When a neutral missing aluminum atom (next to 6 Al and 6 Hf) in trigonal Hf₃VAl₂C₂ (#156) (periodic cell with 32 atoms) is calculated with vdW-DF-cx (remark: doubtful), the total magnetic moment per cell is 0.631 μ_B.
We ran MS0 on lead substituting for gallium in tetragonal ordered LiIn₀.₅Ga₀.₅S₂ (#82) (1 of 4 replaced) (remark: doubtful: the moment doesn't fit the electron count, so bands are partly filled on this k-mesh) and found that its total magnetic moment per cell is 0.776 μ_B and its maximum site-projected spin moment is 0.109 μ_B.
We ran r²SCAN on a neutral missing cesium atom in rhombohedral Cs₂K₂HgAs₂ (#166) (periodic cell with 28 atoms) (remark: doubtful) and found that its total magnetic moment per cell is 0.247 μ_B and its maximum site-projected spin moment is 0.019 μ_B.
We ran GGA-PBEsol on Pd substituting for B in BN (F-43m) (1 in 27) (remark: doubtful: the moment doesn't fit the electron count, so bands are partly filled on this k-mesh) and found that its total magnetic moment per cell is 1.281 μ_B and its maximum site-projected spin moment is 0.371 μ_B.
When neutral interstitial selenium in triclinic MnCr₂Se₄ (#2) (periodic cell with 28 atoms) is calculated with AM05 (remark: doubtful), the total magnetic moment per cell is 0.437 μ_B and the maximum site-projected spin moment is 3.721 μ_B.
We ran r²SCAN+D3(BJ) on germanium substituting for boron in tetragonal Li₂AlBS₄ (#82) (1 of 8 replaced) and found that its total magnetic moment per cell is 1 μ_B and its maximum site-projected spin moment is 0.206 μ_B.
When tin substituting for phosphorus in tetragonal PH₄I (#129) (1 of 8 replaced) is calculated with PBEsol+SOC (remark: doubtful), the total magnetic moment per cell is 0.489 μ_B and the maximum site-projected spin moment is 0.032 μ_B.
We ran TM on phosphorus substituting for carbon in monoclinic PbCO₂Cl (#12) (1 of 8 replaced) and found that its total magnetic moment per cell is 1 μ_B.
We ran r²SCAN on a neutral Ba vacancy in BaMgLa2O5 (Immm) (45-atom cell) and found that its total magnetic moment per cell is 2 μ_B and its maximum site-projected spin moment is 0.124 μ_B.
When nitrogen substituting for oxygen (site 4 of 5) in rhombohedral ordered Mg₀.₂Zn₀.₈O (#160) (6.67% N-doped) is calculated with MS2 (remark: doubtful), the total magnetic moment per cell is 1 μ_B and the maximum site-projected spin moment is 0.457 μ_B.
When copper substituting for germanium (site 2 of 3) in CaGeO₃ wollastonite (#2) (1 of 6 replaced) is calculated with r²SCAN, the total magnetic moment per cell is 3 μ_B and the maximum site-projected spin moment is 1.085 μ_B.
We ran mBEEF on arsenic substituting for selenium (site 2 of 6) in monoclinic MgCd₂Se₃ (#8) (1 of 12 replaced) (remark: doubtful: the moment doesn't fit the electron count, so bands are partly filled on this k-mesh) and found that its total magnetic moment per cell is 0.775 μ_B and its maximum site-projected spin moment is 0.228 μ_B.